a-In–Ga–Zn–O with cation ratio In:Ga:Zn = 5:1:3, metal with a share of the trapped electrons at an O vacancy holding one H (charge -1; with two electrons trapped on metals) by HSE06 ΔSCF on r²SCAN geometries (remark: not checked against measurements; a learned potential made the glass; without the cell's charged background, about 0.2 eV higher per unit of positive charge; most sites may ionize in a larger cell; most sites are probably less stable than at charge +1) -> In 3d ⟨ΔE_b⟩ over 10 In sites (zero at the mean In binding energy of the film without defects) -0.45 eV, minimum In 3d core-level binding-energy shift over 10 In sites (relative to the In mean in the defect-free film) -0.72 eV, In 3d core-level binding energy shift relative to the In average in the defect-free film (maximum over 10 sites where the atom is In) -0.13 eV, ΔE_B(In 3d) relative to the In average in the defect-free film (mean of the 3 sites coordinated to 4 O) -0.47 eV, ΔE_B(In 3d) relative to the In average in the defect-free film (mean of the 4 sites coordinated to 5 O) -0.49 eV
amorphous InGaZnO4 of low density (4.75 g/cm³), In atom (neighbours O at 2.08, 2.15, 2.18, 2.27 and 2.34 Å; H at 1.88 Å; nearest metal Ga at 2.97 Å; 1.88 Å from the defect) at interstitial H (charge -1; as H on metal; nearest metals In at 1.9 Å, In at 2.1 Å, In at 2.8 Å, In at 2.8 Å and Zn at 2.9 Å) by r²SCAN ΔSCF (remark: not checked against measurements; a learned potential made the glass; the structure isn't a minimum in HSE06; usually not the lowest form at this charge; without the cell's charged background, about 0.2 eV higher per unit of positive charge) -> core-electron binding energy shift ΔCEBE of In 3d from the In mean in the defect-free film 0.03 eV